Calculated properties

clean (0001) surface of ruthenium, reaction [C6H17N2Si]* + MoO2Cl2 → Cl* + [C6H17N2Si]MoO2Cl* at a full inhibitor layer of bis(dimethylamino)dimethylsilane (bound by SiMe2(NMe2)2 → SiC6H17N2* + ½ H2; 1.9 per nm²), 1.57 nm² supercell, gas pressure 10 Pa
functional: transition-state theory on r2SCAN+rVV10
remark: not checked against measurements; from a constrained structure, not a true saddle; the adsorbed precursor is ionized, so this holds only at about one per cell; with estimated vibrations
log10 of the pre-exponential factor for the reaction from the adsorbed state in s⁻¹ at 400 °C: 12.3
base-10 logarithm of the unimolecular rate constant from the adsorbed state in s⁻¹ at 400 °C: 5.5

a-SiO₂ with an OH site density of 4.1 sites/nm², reaction O-[C4H12NSi]* + Hf(MeCp)2Me2 → O-Hf(MeCp)2Me* + [C4H12NSi]Me (Hf(MeCp)2Me2 = dimethylbis(methylcyclopentadienyl)hafnium) at a full inhibitor layer of bis(dimethylamino)dimethylsilane (bound by SiMe2(NMe2)2 + H* → SiC4H12N* + C2H7N; 2.1 per nm²), less one molecule per cell,, 1.45 nm² supercell, gas pressure 10 Pa
functional: transition-state theory on r2SCAN+rVV10
remark: not checked against measurements; a higher saddle may lie on the way; from a constrained structure, not a true saddle; one patch of a glass that a learned potential made; the reference layer relaxed to a lower form; the slab has a lower form; the true top may be higher; with estimated vibrations
log10 of the pre-exponential factor for the reaction from the adsorbed state in s⁻¹ at 250 °C: 11.9
base-10 logarithm of the unimolecular rate constant from the adsorbed state in s⁻¹ at 250 °C: -15.0